Task: estimate the HSE06 hybrid DFT result for Ge-site As in LiNbO3-type ZnGeO3 (R3c, #161) (site fraction 1/8).
Answer: theoretical largest gap near E_F 1.996 eV, theoretical HOMO-LUMO gap 0.414 eV, total magnetization of the cell 1 μB and highest spin magnetic moment among all atomic sites 0.260 μB